Simulation summary

vdW-DF3-opt2 gives Ta2NbWC2 (11-20) [P3m1, no. 156] (9.3 Å film) a calculated bandgap energy of 0.00 eV. HSE06 predicts that Mg6Ga2N (111) [Fm-3m, no. 225] (5.0 Å film) has a calculated bandgap energy of 0.00 eV. TASK gives CaAlSiH (11-20) [P3m1, no. 156] (6.2 Å film) a calculated bandgap energy of 1.08 eV. HSE06+D3 gives CdAlCl4 [P-1, no. 2] a calculated bandgap energy of 3.81 eV. MS-B86bl predicts that SrCd6Zn2Ag2 [Amm2] has a calculated bandgap energy of 0.00 eV. HISS+SOC predicts that the (10-10) surface of Sr2PtIn6 [P-3m1] (11.2 Å film) has a calculated bandgap energy of 0.00 eV. MVS predicts that RbHS [R3m] has a calculated bandgap energy of 4.17 eV. GGA-PBEsol predicts that BeAg2SiSe4 [I-4, no. 82] has a calculated bandgap energy of 1.26 eV. N12 gives Ti3CN2 (110) [Cmcm, no. 63] (8.0 Å film) a calculated bandgap energy of 0.00 eV. rVV10 predicts that IrB2 (100) [Pmmn, no. 59] (7.8 Å film) has a calculated bandgap energy of 0.00 eV. PBEsol+DMFT gives Fe2C (010) [Pbcm, no. 57] (4.9 Å film) a calculated bandgap energy of 0.00 eV. HISS gives Pd5Ge [C2/m, no. 12] a calculated bandgap energy of 0.00 eV. HSE06 gives W5As4 (110) [I4/m, no. 87] (6.8 Å film) a calculated bandgap energy of 0.00 eV. GGA-PBEsol predicts that MgIrRhAl (110) [F-43m, no. 216] (10.7 Å film) has a calculated bandgap energy of 0.00 eV. HSE06 predicts that CoAl (11-20) [P3m1, no. 156] (8.0 Å film) has a calculated bandgap energy of 0.00 eV. When bulk CoAl (Pm-3m) is measured, the band gap is 0 eV (metallic, no gap). HSEsol+SOC gives ScZrRuAg (110) [P4mm, no. 99] (9.0 Å film) a calculated bandgap energy of 0.00 eV. HSE06 predicts that Sr3Li2AuSn3 [R32, no. 155] has a calculated bandgap energy of 0.00 eV. r²SCAN predicts that Ba5Bi2O2 [C2/m] has a calculated bandgap energy of 1.24 eV. HSE06+D3(BJ) predicts that a freestanding sheet of HfZrTaS6 [P312, no. 149] (1 layer) has a calculated bandgap energy of 0.00 eV. HSE06 predicts that AgIn2SbTe2 [Cmc21, no. 36] has a calculated bandgap energy of 0.44 eV. HSE06 predicts that the (11-20) surface of Ga2Al2BAs5 [R3m] (3.9 Å film) has a calculated bandgap energy of 2.27 eV. GGA-PBEsol gives Ga3B2P3Sb2 [R3m, no. 160] a calculated bandgap energy of 0.00 eV. HSE06 predicts that Ir8Rh [I4/mmm, no. 139] has a calculated bandgap energy of 0.00 eV. r²SCAN gives Cu2GeSe3 (100) [Cmc21, no. 36] (17.5 Å film) a calculated bandgap energy of 0.45 eV. When bulk Cu2GeSe3 (Imm2) is measured, the band gap is 0.8 eV (thermal gap). HSE06 gives the (001) surface of BaHfSe3 [Cmcm] (13.0 Å film) a calculated bandgap energy of 1.48 eV. HSE06 gives Au3Cu2Zn3 (10-10) [P-62m, no. 189] (6.0 Å film) a calculated bandgap energy of 0.00 eV. HSE06 gives SrPbSe2 (110) [P4/mmm, no. 123] (9.2 Å film) a calculated bandgap energy of 1.45 eV. GGA-PBEsol gives SrAl (11-20) [R-3m, no. 166] (6.7 Å film) a calculated bandgap energy of 0.00 eV. HSE12s gives Al5P2Sb3 (100) [I-4m2, no. 119] (6.2 Å film) a calculated bandgap energy of 0.16 eV. HSE12s+SOC gives SrScPd2Al [I-4m2, no. 119] a calculated bandgap energy of 0.00 eV. GGA-PBEsol gives a thin (100)-oriented layer of BaPt2Ga2 (about 9 Å thick, with Al for the outermost Ga) a calculated bandgap energy of 0.00 eV. HSE06 predicts that Ag6Cu [R-3, no. 148] has a calculated bandgap energy of 0.00 eV.